First-principles data

beta-Ga2O3, N-Ge pair (N_O–Ge_Ga), charge 0, on the Ga site with 4 O at 1.84 to 1.87 Å and the O site with 4 Ga at 1.87 to 2.07 Å, atom: N with 1 Ge at 1.79 Å and 3 Ga at 1.98 to 2.03 Å, part of the defect by r2SCAN meta-GGA => net Bader charge on N in the ground state -1.59 e
amorphous WO3 with 4.1 OH per nm² (a model of tungsten's native oxide), MoO2Cl2 adsorbed on a full inhibitor layer of ethanol (bound by EtOH + OH* → C2H5O* + H2O; 3.4 per nm²), 1.46 nm² cell by transition-state theory on rev-vdW-DF2//r2SCAN+rVV10 (remark: not checked against measurements; one patch of a glass that a learned potential made; with estimated vibrations) => Arrhenius desorption activation energy of the intact molecule at 400 °C 0.58 eV, base-10 logarithm of the rate constant for desorption of the intact molecule in s⁻¹ at 250 °C 11.5, base-10 logarithm of the rate constant for desorption of the intact molecule in s⁻¹ at 400 °C 12.8
amorphous mixed oxide of indium, gallium and zinc in the atomic proportions 3:2:1, In atom (bonded to 5 O; to 6 O without the defect; 3.69 Å from the defect) at interstitial H (charge -1; as a hydroxyl; nearest metals Zn at 2.6 Å, Ga at 2.6 Å, In at 2.8 Å, Ga at 2.9 Å and Zn at 3.3 Å) by r2SCAN meta-GGA (remark: not checked against measurements; a learned potential made the glass; metals trap two of the electrons, and in HSE06 such forms are almost never as stable as charge +1; includes a lasting rearrangement of the glass; without the cell's charged background, about 0.2 eV higher per unit of positive charge; with the core hole its sign may differ) => initial-state ΔBE(In 1s) vs. the In mean in the defect-free film 0.08 eV, initial-state In 1s core-level binding energy shift relative to the same atom in the defect-free structure 0.18 eV
Cu (Fm-3m, #225), (111) cleavage with Au replacing Cu atoms at the fracture plane, 4.52 Au atoms/nm² (1 per 4 primitive surface cells), charge-neutral supercell, cleaved between atomic layers 2.06 Å apart by r2SCAN+rVV10 on r2SCAN geometries (remark: the same calculation in r2SCAN missed its lab check) => change in relaxed cleavage energy per gold atom (energy of segregation from the crystal to the cleaved surface, negative means embrittlement) -0.59 eV, relaxed (W_sep − W_sep,pure)/W_sep,pure -11.4 %
amorphous In2O3 with one O atom replaced by F, O site whose first shell was In at 2.12, 2.12, 2.18 and 2.25 Å, electron chemical potential at the CBM, atomic chemical potentials set by ½F2 and ½O2 by DD-PBE0 (remark: a learned potential made the glass; not checked against measurements; one site in one model; the ion has left its site, so it's more like an interstitial near a neutral vacancy) => defect formation energy, q = -1 1.41 eV
amorphous HfO2 with 6.7 OH per nm², reaction [I]* + HfCl4 → Cl* + [I]HfCl3* at a full inhibitor layer of iodoethane (bound by EtI → C2H5* + I*; 1.7 per nm²), less one molecule per cell,, 1.19 nm² cell, gas at 10 Pa by transition-state theory on rev-vdW-DF2//r2SCAN+rVV10 (remark: not checked against measurements; one patch of a glass that a learned potential made; with estimated vibrations) => log10[k(250 °C)/s⁻¹] for the adsorbed precursor state reacting -4.8
Al2Pt (Fm-3m, #225), Cl interstitial, other low-energy Cl position, neighbors Al ×2 and Pt ×2, 1.57 Å to the nearest regular Al lattice site, off-site host Al by r2SCAN meta-GGA => nearest Cl–Al separation 2.26 Å, nearest Cl–Pt separation 2.36 Å
breakup of surface-bound SiClCH3 into surface-bound SiCH3 and Cl fragments on (021)-oriented, Si-terminated C49 TiSi2 (crystal axes chosen so that a < c < b) by rev-vdW-DF2 (remark: not checked against measurements) => ΔE of reaction with adsorbates at infinite separation -0.65 eV